| compound | symmetry | experiment | theory | computed band gap [eV] |
|---|---|---|---|---|
| CaAlGeN3 | Cc | - | HSE06 | 4.68 |
| 15R-ZnS | - | ZnS (phase not stated): band gap = 3.6 eV (300 K) | r2SCAN+rVV10 | 2.73 |